Simulation summary

monoclinic As3 Ga1 In4 Sb2 (space group Cm, monoclinic) / DFT (PBE) (remark: doubtful: it includes the strain energy of another functional's geometry) / energy of mixing from In4GaSb5 and In4GaAs5 in the Imm2 structure 9.708 meV/atom
orthorhombic As4 Ga1 In4 Sb1 (space group Imm2, orthorhombic) / r2SCAN+D3(BJ) (remark: doubtful: it includes the strain energy of another functional's geometry) / energy of mixing from In4GaSb5 and In4GaAs5 in the Imm2 structure 1.594 meV/atom